Calculated properties

gas-phase reaction Ni(CH2CHCH2)Cp → Ni(CH2CHCH2) + Cp by optB88-vdW//PBE0-D3(BJ) (remark: not checked against measurements) => reaction enthalpy at 298 K 389.5 kJ/mol
4H-SiC, Co_C, 4H, Co_C(k), q = +1, Co atom relaxed off-site, akin to an Co_i–vacancy complex by r²SCAN + T-matrix (remark: not checked against measurements; the defect's scattering is probably a little low; a weak resonance can come from the cell's size) => resonant frequency of phonon–defect scattering 3.2 THz
electron-impact ion-pair formation from gas-phase IrH2F giving IrHF⁺ and H⁻ by PBE0-D3(BJ)//ωB97X-D3(BJ) (remark: not checked against measurements) => thermochemical threshold at 0 K 11.83 eV
amorphous Ga2O3 (a-Ga2O3), Ga atom (neighbours O at 1.85, 1.86, 1.87 and 1.96 Å; nearest metal Ga at 3.03 Å; 2.27 Å from the defect) at an O vacancy (charge +1; the missing O was bonded to 3 Ga; nearest metals Ga at 1.7 Å, Ga at 2.3 Å, Ga at 3.1 Å, Ga at 3.3 Å and Ga at 3.6 Å) by r²SCAN (remark: not checked against measurements; a learned potential made the glass; this method's Ga and In couplings were 30 to 70% too small in two measured radicals; the isotropic part lacks core polarization; this form is never the stable one in HSE06) => isotropic component of the ⁶⁹Ga hyperfine coupling tensor -13.1 MHz, gallium-69 principal hyperfine value of least magnitude -2.7 MHz, ⁶⁹Ga hyperfine coupling A_yy (intermediate-magnitude principal value) -17.1 MHz, principal ⁶⁹Ga hyperfine coupling constant of largest magnitude -19.4 MHz
Pt [Fm-3m], free-standing 0.69 nm thick (110) film, 5 atomic layers, 300 K, current along [001] by PBEsol (remark: not checked against measurements) => ballistic conductance per unit width 17.0 G₀/nm, conductance per unit cross-section in the ballistic limit 1.90 ×10¹⁵ S/m², area-normalized ballistic conductance relative to bulk 0.871, relative conductivity σ/σ_bulk (constant-τ approximation, same τ for both) 0.667
gas-phase dissociation ZnH(OEt) → ZnH + OEt by PBE0-D3(BJ)//ωB97X-D3(BJ) (remark: not checked against measurements; a structure keeps a stray imaginary mode) => energy required to break the bond at T = 0 K 3.47 eV
adsorbed atomic H on Si-terminated CoSi2(111) precovered with SiCl at 5.4 × 10¹⁴ cm⁻², lateral cell area: 1.12 nm² by RPBE//rev-vdW-DF2 (remark: the same calculation in rev-vdW-DF2 missed its lab check on clean surfaces) => E_f [reference species: H2(g)] -0.08 eV, change in adsorbate binding energy from the clean surface (positive = weakened, negative = strengthened) 0.19 eV
dissociative ionisation of gas-phase Si2F6 by electron impact, giving SiF3⁺, neutral SiF3 and 2 outgoing electrons, parent molecule: hexafluorodisilane by B2GP-PLYP-D3(BJ)//ωB97X-D3(BJ) (remark: not checked against measurements) => thermochemical threshold at 0 K 12.73 eV
Ru(dmbd)(CO)2 adsorbed on Ru(10-15), dmbd: 2,3-dimethylbutadiene by rev-vdW-DF2 (remark: a bond is so stretched that an adsorbate may be little more than its pieces) => shortest adsorbate-surface Ru-Ru bond length 2.55 Å, shortest interfacial C–Ru bond, adsorbate C to surface Ru 2.10 Å, max. C-C bond length (adsorbate) 1.52 Å, longest Ru-C bond length in the adsorbate 1.96 Å, d_C–O of the adsorbed species 1.22 Å
RuAl [Pm-3m, No. 221], Al_Ru by LAK + defect scattering theory (remark: not checked against measurements) => dρ_0/dc (c → 0) 7.13 μΩ cm per at.%
a-HfO2 (6.7 OH/nm²), reaction O-H* + Zr(NMe2)4 → O-Zr(NMe2)3* + HNMe2 (Zr(NMe2)4 = tetrakis(dimethylamido)zirconium), slab cell with a surface area of 1.19 nm² by optB88-vdW//r²SCAN+rVV10 (remark: not checked against measurements; one patch of a glass that a learned potential made) => reaction energy from the separated reactants to the adsorbed products -2.18 eV, E(separated products) − E(separated reactants) -1.03 eV, reaction energy from the separated reactants to the separated products, with the surface annealed -2.04 eV, reaction energy for desorption of the gaseous product 1.15 eV
a-InGaZnO4 (cooling rate 3 K/ps), In atom (neighbours O at 2.05, 2.09, 2.16, 2.30, 2.36 and 2.42 Å; nearest metal Zn at 3.00 Å), defect-free quenched configuration #3 by LAK ΔSCF on r²SCAN geometries (remark: not checked against measurements; a learned potential made the glass) => In 3d chemical shift in binding energy, referenced to the average of all In sites in the defect-free film -0.04 eV
AlN(0001), with NH2 on three in four of the top Al atoms and NH3 on the rest, carrying the product of N-H* + Ru(EtCp)2 → N-Ru(EtCp)* + EtCpH, reaction Ru(EtCp)* + H2 → RuH* + EtCpH, 1.00 nm² cell, gas at 10 Pa by transition-state theory on r²SCAN+rVV10 (remark: not checked against measurements; a structure isn't fully relaxed; the polar slab has an unscreened field; the precursor's own reaction is doubtful; the reference surface relaxed to a lower form) => Arrhenius activation energy for desorption of the gaseous product at 250 °C 2.49 eV, log10 of the pre-exponential factor for product desorption in s⁻¹ at 250 °C 18.9, log10 k in s⁻¹ for the product desorption step at 250 °C -5.0
amorphous phase of In-Ga-Zn-O with 1:3:2 cation stoichiometry, O atom (bonded to 1 In, 1 Ga and 1 Zn; 2.70 Å from the defect) at an O vacancy holding two H (charge +2; as one H on metal and a hydroxyl; the missing O was bonded to 1 Ga and 3 Zn; nearest metals Ga at 1.7 Å, Zn at 2.1 Å, Zn at 2.2 Å, Zn at 2.7 Å and Ga at 3.0 Å) by LAK on r²SCAN geometries (remark: such values missed their lab check; a learned potential made the glass; includes a lasting rearrangement of the glass) => NQCC C_Q for ¹⁷O 3.93 MHz
Si-O bond breaking by HF(aq) in a cluster model of HSQ (SiH2(OH)-OSiH3), 3 additional explicit water molecules, 1 M etchant, associative mechanism by ωB97M-V/C-PCM//B3LYP-D4 (remark: this method missed its lab check; the change with temperature is unreliable) => log10 k (Eyring, per bond, k in s⁻¹, 80 °C, 1 M etchant) 2.6
amorphous In-Ga-Zn oxide (In:Ga:Zn = 3:1:2), O atom (bonded to 3 In; 3.48 Å from the defect) at interstitial H (charge +1; as a hydroxyl; nearest metals Zn at 2.5 Å, Ga at 2.5 Å, In at 2.6 Å, In at 2.8 Å and In at 2.9 Å) by r²SCAN (remark: not checked against measurements; a learned potential made the glass; without the cell's charged background, about 0.2 eV higher per unit of positive charge; with the core hole its sign may differ) => initial-state O 1s core-level shift (CLS) from the mean O binding energy in the defect-free film -0.35 eV, defect-induced initial-state shift in the O 1s binding energy of the same atom 0.13 eV
aqueous cleavage of the Si-N bond of SiF3-NHSiH3 (a cluster model of silicon nitride) by water (helped by acetic acid), 3 additional explicit water molecules, 1 M etchant, associative mechanism by LC-ωPBE-D3(BJ)/SMD//B3LYP-D4 (remark: this method missed its lab check; no saddle was found, so a constrained structure stands in for it) => relative Gibbs energy of TS1 (Si-O formation, 25 °C, separated reactants taken as zero) 27.4 kJ/mol, TS4 Gibbs energy ΔG referenced to the separate reactants at 25 °C (Si–N bond rupture) -0.4 kJ/mol
gaseous As(CF3)2, name: bis(trifluoromethyl)arsenic by binary-encounter-Bethe (BEB) theory on Hartree-Fock orbitals with an ωB97M-V threshold (remark: not checked against measurements) => total electron ionization cross section at 12 eV 0.162 Å², total electron ionization cross section at 15 eV 0.651 Å², total electron ionization cross section at 20 eV 1.67 Å², total electron ionization cross section at 30 eV 4.82 Å², total electron ionization cross section at 50 eV 8.62 Å², total electron ionization cross section at 70 eV 10.2 Å²
clean cobalt (0001) surface, tetrakis(dimethylamido)hafnium adsorbed on a full inhibitor layer of aniline (bound by aniline → C6H6N* + ½ H2; 2.0 per nm²), less one molecule per cell,, slab cell with a surface area of 1.47 nm² by transition-state theory on rev-vdW-DF2//r²SCAN+rVV10 (remark: not checked against measurements; it binds more strongly between the inhibitors; rates may be too high at low temperature; with estimated vibrations) => Arrhenius activation energy of molecular desorption at 250 °C 0.94 eV, log10(k_des/s⁻¹) for molecular desorption at 150 °C 7.9, log10(k_des/s⁻¹) for molecular desorption at 250 °C 10.1, log10(k_des/s⁻¹) for molecular desorption at 350 °C 11.5
ordered Hf0.5Zr0.5O2 [Pc, No. 7], Cu_Hf, polar orthorhombic phase, Hf and Zr in alternate (001) planes, charge -1, spin 1, about C1 symmetry, nucleus: Cu with 5 O at 1.93 to 2.09 Å, part of the defect and with the most spin by HSE06 => atomic spin population (Voronoi partitioning) 1.024 electrons, s-orbital spin population in the atom's PAW sphere -0.008 electrons, atomic p spin population ρ_p (PAW sphere) -0.002 electrons, d-orbital spin population in the atom's PAW sphere 1.035 electrons
one bromine atom incorporated in MnP-type RhSi at the rhodium lattice site 3.3 Å below the (011) surface terminated by silicon, b < a < c setting by rev-vdW-DF2 (remark: this method missed its lab check on pure metals; a whole plane shifted sideways, so it may depend on the slab's size; metastable, as a structure with a displaced host atom lies lower) => energy to replace one rhodium atom with bromine, referred to gaseous HBr less half a molecule of H2 and to solid rhodium 4.59 eV
clean TiN(100), bis(ethylcyclopentadienyl)ruthenium adsorbed on a full inhibitor layer of methanethiol (bound by MeSH → CH3S* + ½ H2; 6.2 per nm²), less one molecule per cell,, slab cell with a surface area of 1.78 nm² by optB88-vdW//r²SCAN+rVV10 (remark: not checked against measurements) => molecular adsorption energy (negative if bound) -0.84 eV
slab of Si(111) whose top-layer atoms are each capped with one H, etch step (*Si)SiH2(OH) + HCl(g) → *SiH + SiH2Cl(OH)(g) (HCl breaking the last Si-Si back bond), 1.15 nm² slab model by transition-state theory on HSE06-D3(BJ)//r²SCAN+rVV10 (remark: r2SCAN+rVV10 missed its lab check on barriers) => common logarithm of the rate in s⁻¹ per empty site for crossing the barrier from the gas at 1 Torr and 25 °C -17.4, common logarithm of the rate in s⁻¹ per empty site for crossing the barrier from the gas at 1 Torr and 250 °C -9.0, common logarithm of the rate in s⁻¹ per empty site for crossing the barrier from the gas at 1 Torr and 600 °C -4.4, log10 k (k in s⁻¹, reaction from the adsorbed state, 25 °C) -12.9, log10 k (k in s⁻¹, reaction from the adsorbed state, 250 °C) -2.4, log10 k (k in s⁻¹, reaction from the adsorbed state, 600 °C) 3.2
aqueous conversion of [Ce(C5H7O2)(H2O)7]²⁺ (tricapped trigonal prismatic, doublet, ligand bound by 2 carbonyl O) to [Ce(C5H7O2)(H2O)8]²⁺ (bicapped square antiprismatic, doublet, ligand bound by 2 carbonyl O), balanced by liquid water; ligand, in any protonation state: acetylacetonate by PBE0-D3(BJ)/SMD//B3LYP-D4 with no outer waters (remark: not checked against measurements) => standard Gibbs energy difference (products − reactants) at 25 °C 32.0 kJ/mol